DFT results

We ran r2SCAN+rVV10 on an isolated slab of 6 cation layers cleaved from bulk rutile TiO2 (P42/mnm) along the (100) plane (2×2 cell, with 3 HCl taken up on each face per 54 Å² cell) (remark: not checked against measurements) and found that its surface energy γ (mean of both faces, relative to the crystal and free HCl at 0 K) is 0.3 J m⁻² and its adsorption energy per HCl relative to the bare film (negative if favorable) is -1.013 eV.
When the isolated neutral Ar–Te diatomic system (lowest electronic state found, relative to the separate atoms) is calculated with scalar-relativistic r2SCAN (remark: not checked against measurements), the interaction energy at a separation of 3.25 Å is 0.076 eV and the interaction energy at a separation of 3.5 Å is 0.017 eV.
When antipolar orthorhombic (Pbca) Hf0.5Zr0.5O2 co-doped with 12.5 cat.% In and 12.5 cat.% Ta (stress-free, one quasi-random Hf12Zr12In4Ta4O64 cell) is calculated with r2SCAN+rVV10, the volume/cation is 33.08 Å³.
When Cu substituting for Rh at the (111) coherent twin boundary in Rh (elemental rhodium) (space group Fm-3m, no. 225) is calculated with r2SCAN (remark: this method missed its lab check), the change in fault energy per 1% of sites, estimated for a dilute random solid solution is -2.6 mJ/m².